DFT results

Q: What does harmonic transition-state theory on optB88-vdW//rev-vdW-DF2 give for the reaction CH3OH* → CH2OH* + H* on Mo(110) precovered with 6.2 Br per nm² (1.12 nm² cell) (remark: the same calculation in rev-vdW-DF2 missed its lab check on clean surfaces' barriers; any barrier to entering the layer is left out)?
A: The log10 of the probability of reaction per impinging gas molecule at 300 °C, provided the layer does not block it is -5.7.

Q: What does harmonic transition-state theory on optB88-vdW//rev-vdW-DF2 give for the reaction Si3H8* → SiH3SiH2* + SiH3* on Si-terminated C54-TiSi2(111) precovered with 10.3 Cl per nm² (periodic surface cell of 1.36 square nanometres) (remark: the same calculation in rev-vdW-DF2 missed its lab check on clean surfaces' barriers; the layer has a lower arrangement that the search missed; the saddle has no imaginary mode on a rigid slab; the surface itself rearranges; counts from the reactant's rearranged layer; the top may be too high, as its layer is in a higher form than the reactant's; may include a further rebuilding of the surface)?
A: The log10 of the probability of reaction per impinging gas molecule at 300 °C, provided the layer does not block it is -22.8.

Task: estimate the harmonic transition-state theory on optB88-vdW//rev-vdW-DF2 result for the reaction Al(hfac)I2* → AlI2* + hfac* on Al-terminated θ-CuAl2(001) (hfac: hexafluoroacetylacetonate) (remark: the same calculation in rev-vdW-DF2 missed its lab check on barriers).
Answer: log10 of the reaction probability per incident gas molecule at 300 °C 0.0

Q: What does harmonic transition-state theory on r2SCAN+rVV10//rev-vdW-DF2 give for *CH3CH(CH3)OH → *CH3CH(CH3)O + *H on Ir(111) predosed with fluorine to 11.6 atoms nm⁻² (periodic surface cell of 1.03 square nanometres) (remark: the same calculation in rev-vdW-DF2 missed its lab check on clean surfaces' barriers; any barrier to entering the layer is left out; may be too fast, as any rise to the separated fragments isn't counted)?
A: The log10 of the probability of reaction per impinging gas molecule at 300 °C, provided the layer does not block it is 0.0.

Task: estimate the harmonic transition-state theory on r2SCAN+rVV10//rev-vdW-DF2 result for SiH3F(a) → SiH2F(a) + H(a) on Ti5Si3(0001)-Si/Ti (remark: the same calculation in rev-vdW-DF2 missed its lab check on barriers; the saddle has no imaginary mode on a rigid slab; run without spin, with rev-vdW-DF2's change with spin added; the program warned about an electronic state; the barrier may be too low, as DFT didn't follow the whole path; it probably has a faster way to split; the saddle is mainly another motion than the bond's breaking).
Answer: log10 of the reaction probability per incident gas molecule at 300 °C 0.0

Q: What does harmonic transition-state theory on rev-vdW-DF2 give for the reaction AlCl3* → AlCl2* + Cl* on Al/Ni-terminated NiAl(110) precovered with 7.5 Cl per nm² (0.94 nm² cell) (remark: this method missed its lab check on clean surfaces' barriers; the barrier may be too high, as the path starts above the reactants' lowest state; the saddle has no imaginary mode on a rigid slab; any barrier to entering the layer is left out; may be too fast, as any rise to the separated fragments isn't counted)?
A: The log10 of the probability of reaction per impinging gas molecule at 300 °C, provided the layer does not block it is -7.9.

Q: What does harmonic transition-state theory on rev-vdW-DF2 give for the reaction Ru(C6H6)(chd)* → Ru(cyclo[CH2CHCHCHCHCH])(C6H6)* + H* on Ru(0001) precovered with 7.5 H per nm² (1.59 nm² cell, chd: 1,3-cyclohexadiene) (remark: this method missed its lab check on clean surfaces' barriers; any barrier to entering the layer is left out; may be too fast, as any rise to the separated fragments isn't counted)?
A: The log10 of the probability of reaction per impinging gas molecule at 300 °C, provided the layer does not block it is -0.7.

Q: What does harmonic transition-state theory on rev-vdW-DF2 give for the decomposition of surface-bound CH3OH to surface-bound CH2OH and H on Rh(111) with 3.0 coadsorbed CH2CHCH2 per nm² (periodic surface cell of 1.01 square nanometres) (remark: this method missed its lab check on clean surfaces' barriers; any barrier to entering the layer is left out)?
A: The log10 of the probability of reaction per impinging gas molecule at 300 °C, provided the layer does not block it is -4.6.

Q: What does harmonic transition-state theory on RPBE//rev-vdW-DF2 give for AlH(CH3)Cl* → AlHCl* + CH3* on Al/Ir-terminated IrAl(110)?
A: The log10 of the reaction probability per incident gas molecule at 300 °C is 0.0.

Task: estimate the harmonic transition-state theory on RPBE//rev-vdW-DF2 result for I loss from SiFI3* to give SiFI2* and I* on the Si-terminated (10-11) facet of hexagonal-phase MoSi2.
Answer: log10 of the reaction probability per incident gas molecule at 300 °C -13.5